Simulation summary

With r²SCAN, we obtain for Hg3 S4 Zn1 [#8] (remark: doubtful: the gap is so narrow that the bands may be inverted) a hole mass (harmonic mean over directions) of 0.121 m_e.
Calculations on neutral Vac_Hf in Hf1 Mg1 Rh4 Zn2 [#123] (pure-element reservoirs, 32-atom supercell) with vdW-DF3-opt1 yield a defect formation energy of 5.2 eV.
Calculations on the (1 0 0) face of F3 Li2 Rb1 [#139] (d_slab = 9.6 Å) with optPBE-vdW yield a calculated smallest direct gap of 5.361 eV.
Calculations on Hg3Zn5FeSe9 [Cm] (close pair) with r²SCAN yield a shortest distance between the two Fe atoms of 3.965 Å.
Calculations on Ag2 Au2 Ba1 Se8 Sn2 Sr1 [#3] with HSE06 yield an energy of formation of -0.8 eV/atom.
With HSE06, we obtain for Mo_Sc in La1 O4 Sc2 [#141] (on 1 of 8 sublattice sites) a density of states within about 0.4 eV of the Fermi level of 0.007 states/eV per atom, a net spin moment of the cell of 1 μB and a largest spin moment on one atom of 1.007 μB.
Calculations on Al2 Au1 Ca1 [#63] with r2SCAN+rVV10 yield a density of states within about 0.4 eV of the Fermi level of 0.299 states/eV per atom.
Calculations on Fe_Ru in Ga5 Ru1 Y1 [#123] (on 1 of 4 sublattice sites) with HSEsol yield a density of states within about 0.4 eV of the Fermi level of 0.289 states/eV per atom.